DFT results

r²SCAN gives half-Heusler SnPtMn a density of states within about 0.2 eV of the Fermi level of 0.538 states/eV per atom, a mean Fermi velocity of 6.818 10⁵ m/s, a spin polarisation near the Fermi level of -23.88 %, a shear modulus (Hill average) of 30.63 GPa, a Young's modulus (Hill average) of 84.41 GPa and an elastic constant C11 of 150.7 GPa.